Calculated properties

| Formula | Symmetry | Method | Result | experimental value |
|---|---|---|---|---|
| La$_2$MgAu$_4$Ge$_3$ | No. 115 | r2SCAN | Ge 4s orbital occupancy per atom 1.5; mean energy of the filled germanium 4s states measured from the Fermi level -8.83 eV; Ge 4p orbital occupancy per atom 3.2; mean energy of the filled germanium 4p states measured from the Fermi level -3.24 eV | - |
| Mg$_5$Pd$_4$Cu | No. 123 | r2SCAN | ⟨V$_{Bader}$⟩(Mg) 5.6 Å3; ⟨V$_{Bader}$⟩(Pd) 26.1 Å3; ⟨V$_{Bader}$⟩(Cu) 23.9 Å3 | - |
| RuOF | P41212 | r2SCAN | plasma energy 0.27 eV; v$_F$,rms 1.68 ×10⁵ m/s; lowest Drude plasma frequency 0.23 eV; largest principal plasma frequency 0.32 eV | - |
| Tl$_5$Nb$_2$S$_4$Br$_9$ | No. 71 | r2SCAN+rVV10 | bulk-to-shear modulus ratio 2.47; longitudinal sound velocity 2.48 km/s; transverse sound velocity 1.27 km/s; average sound velocity 1.42 km/s; T$_{Debye}$ 138 K; κ$_L$,min 0.30 W/(m·K) | - |
| neodymium disulfide (NdS$_2$) | No. 129 | r2SCAN | formation energy from the elements -1.9 eV/atom | NdS2 (phase not stated): formation enthalpy = -2.006 eV/atom (298 K) |
| Zr$_4$AuGe | No. 124 | r2SCAN | worst-axis ρ$_{0λ}$ 23.2 ×10⁻¹⁶ Ω m² | - |
| Ba$_3$Bi$_2$Se$_6$ | No. 12 | r2SCAN+rVV10 | VB1–VB2 splitting 0.00 eV | - |
| LaY | No. 160 | r2SCAN | mean atomic volume 36 Å³ per atom | - |
| Nb$_4$Ir$_5$In | No. 123 | r2SCAN | imaginary part of the interband dielectric function at 0.5 eV 57; imaginary part of the interband dielectric function at 0.75 eV 31; imaginary part of the interband dielectric function at 1 eV 17; imaginary part of the interband dielectric function at 1.25 eV 17; imaginary part of the interband dielectric function at 1.5 eV 17; imaginary part of the interband dielectric function at 2 eV 25 | - |
| K2TeI6 | P21/c | r2SCAN+rVV10 | occupied I 5p band centre relative to the VBM -1.24 eV | - |
| NbWCr$_4$ | No. 216 | r2SCAN | magnetic moment at the Nb site 0.08 μB; magnetic moment at the W site 0.06 μB; magnetic moment at the Cr site 0.18 μB | - |
| Ce6Mg23Ge | Fm-3m | r2SCAN | saturation magnetisation μ_0M_s 0.040 T; spin polarisation P(E$_F$) 5 % | - |